Al3 Ru2 Zn1 [Cmmm]
functional: PBEsol
formation energy: -0.51 eV/atom